Simulation summary

[PBEsol] InGaAl5N7 in R3m: calculated smallest direct gap = 1.347 eV
[HSE06+D3(BJ)] C23H11F5O2S2 in No. 2, under 1.5 GPa (remark: doubtful: the cell isn't fully relaxed): calculated smallest direct gap = 2.324 eV